First-principles data

formula; symmetry; system; lab value; functional; remark; highest zone-center phonon frequency [cm-1]
YHfTi2N4; P2/m; -; -; PET-OMat-S (machine-learned potential); without LO-TO splitting; 595
Rb2Ge2Se5; P21/c; -; -; MACE-MPA-0 (machine-learned potential); without LO-TO splitting; 299
TiOsFeAl; F-43m, No. 216; -; -; r2SCAN; without LO-TO splitting; 338
MgPb2ZnTe4; I-4; -; -; PET-OMat-S (machine-learned potential); without LO-TO splitting; 223
Ag3CuSe2; R-3m; -; -; PET-OMAD-S (machine-learned potential); without LO-TO splitting; 338
Na3Cu3P2S8; P1, No. 1; -; -; PET-OMat-S (machine-learned potential); without LO-TO splitting; 519
Na2HgSiSe3Te; Cm; -; -; PET-MAD-S 1.6 (machine-learned potential); without LO-TO splitting; 436
TiTa2Mo; Immm, No. 71; -; -; PBEsol; without LO-TO splitting; 230
Pb2CuWO6; C2/m, No. 12; -; -; CHGNet 0.3.0 (machine-learned potential); without LO-TO splitting; 750
hexagonal close-packed magnesium; -; (0001) plane strained biaxially by +1%; unstrained Mg (hcp, P63/mmc): highest zone-centre phonon 7.23 THz (290 K, Γ3+ mode, from force-constant fit to measured phonon data); EAM (force field); without LO-TO splitting; 322
BaPdO3; P6_3mc, No. 186; -; -; PBEsol; without LO-TO splitting; 601
HgZn4Se4Te; R3m; -; -; MACE-MPA-0+D3(BJ) (machine-learned potential); without LO-TO splitting; 230
Ti2FeCo9; P4/mmm; -; -; PET-OMat-S (machine-learned potential); without LO-TO splitting; 281
Pt3AgZn2; P4/mmm; -; -; PBEsol; without LO-TO splitting; 222
Sb4S2Se3Te; Pm; -; -; PET-OMAD-S+D3(BJ) (machine-learned potential); without LO-TO splitting; 244
Cd5SSeTe3; R3m, No. 160; -; -; PET-MAD-S 1.6 (machine-learned potential); without LO-TO splitting; 264